Simulation summary

W<sub>3</sub>Ta [R-3m]
functional: EAM (force field)
mean atomic volume: 16 Å3/atom

ordered MgSe<sub>0.5</sub>Te<sub>0.5</sub> [I-42d], ε<sub>biax</sub> = +2.4% in the (001) plane
functional: PBEsol
mean atomic volume: 30 Å3/atom